Computed values

the reaction HCOOH* → HCO* + OH* on Rh(111) precovered with 3.0 CH2CHCH2 per nm², 1.01 nm² cell
functional: r2SCAN+rVV10//rev-vdW-DF2
remark: the same calculation in rev-vdW-DF2 missed its lab check on clean surfaces' barriers; any barrier to entering the layer is left out; the slab's lower magnetic state isn't used
energy of the transition state relative to the gas-phase reactant: -0.59 eV

α-Ga2O3 [R-3c], F_O
functional: HSE
distance from the F atom to its nearest neighbour, Ga (charge +1): 2.03 Å
displacement of the F atom from the lattice site (charge +1): 0.13 Å

amorphous InGaZnO4 of low density (5.24 g/cm³), Zn atom (bonded to 4 O at 1.91 to 2.03 Å), defect-free, quenched sample 5
functional: LAK on r2SCAN geometries
remark: such values missed their lab check; a learned potential made the glass
quadrupole coupling C_Q of ⁶⁷Zn: 35.4 MHz

BCl3 on Mo(110) with one threefold-hollow O per two surface Mo atoms in a (2×1) arrangement, undissociated, 0.89 molecules/nm²
functional: r2SCAN+rVV10
remark: at best metastable, as a reacted form is lower in r2SCAN+rVV10
shortest nonbonded distance from adsorbate Cl to surface Mo: 3.37 Å
largest change in B-Cl bond length on adsorption: 0.026 Å

Si(100)-(2×1), with one OH and one H on each dimer, and every OH on the same side of the row, C atom (in C11H24N3Zr; bonded to 3 H and N; C-N 1.47 Å; one of 4 alike) of reacted ZrCp(NMe2)3 (turned into C11H24N3Zr (with H from the slab, on O)), coverage 0.85 per nm²
functional: HSE06 ΔSCF on r2SCAN+rVV10 geometries
remark: not checked against measurements; other products may be lower
core-level C 1s binding-energy shift (relative to C bonded to 3 H and N in gaseous ZrCp(NMe2)3): -0.35 eV

clean α-Al2O3(0001), surface Al atom (bonded to 3 O, and to C of the adsorbate; 0.6 Å above the adsorbate-free surface's top heavy atom) beside reacted AlHMe2 (split into CH3Al (on O), H (on Al) and CH3 (on Al)), coverage 0.73 × 10¹⁴ cm⁻²
functional: PBEsol ΔSCF on r2SCAN+rVV10 geometries
remark: its lab check passed, but had no case like this; other products may be lower
core-level Al 2p3/2 binding-energy shift (relative to the substrate's own line): -0.97 eV

layered hexagonal (held flat) AlN with Zr on 18.8% of the cation sites and compensating vacancies on 6.25% of the cation sites, stress-free, one quasi-random Al36Zr9N48 cell
functional: r2SCAN+rVV10
remark: not checked against measurements
energy relative to the wurtzite phase: 105.8 meV per formula unit

H-precovered Al0.25Ga0.75N(0001), reaction site excepted, reaction CH3* + H* → CH4(g) (recombinative desorption) at two neighbouring top atoms (Ga-CH3 and Ga-H), θ(H) = 3/4, in-plane cell area 1.04 nm²
functional: HSE06-D3(BJ)//r2SCAN+rVV10
remark: not checked against measurements; one random arrangement of the alloy
reaction energy (to the separated products): 2.28 eV
reaction energy (to the adsorbed products, before desorption): 2.06 eV
desorption energy of the gaseous product: 0.23 eV

SiO2 [P3121], α-quartz type, under purely uniaxial tensile stress along [2-1-13]
functional: r²SCAN
remark: the indices depend on the axes' setting, which may be turned 180° about c from the usual one
volume change (at 31.2% tensile strain): 10.3 %
volume change (at 31.9% tensile strain): 9.6 %

H2O + GeF(OH)2(SiH3) → GeF(OH)3 + SiH4 (in water), in pure water, 1 M undissociated molecules, continuum solvation only
functional: ωB97M-V/C-PCM//B3LYP-D4
remark: checked against only a few measurements
Gibbs energy of reaction at 25 °C: -24.5 kJ/mol

4H-SiC (P63mc) with Sb on 2.78% of the C sites (1.3×10²¹ cm⁻³), periodic array of neutral dopants, site beside 4 Si (hexagonal), at the undoped r2SCAN lattice, site symmetry 3m, no spin-orbit coupling
functional: r²SCAN
remark: not checked against measurements; another form is close in energy, and other methods may prefer it
dopant scattering potential for electrons (rms matrix element times cell volume, between states 0.79 Å⁻¹ apart and 0.40 eV from the band edge): 100 eV Å³

Ge, (O_i–V_Ge) defect complex, most stable geometry for each charge state
functional: HSE
transition level above valence band (0/-1): 0.32 eV
pressure coefficient of the transition level's height above the valence band (0/-1): 20 meV/GPa
pressure coefficient of the transition level's depth below the conduction band (0/-1): 31 meV/GPa